DFT results

According to DFT (r2SCAN), an extra Sc atom in porous organosilicate glass (SiCOH) with two methyl groups to three Si (charge 0, mean over cells' lowest sites) (remark: this method missed its lab check; the glass is a bond-switching model) has a distance from Sc to its nearest atom of 1.92 Å.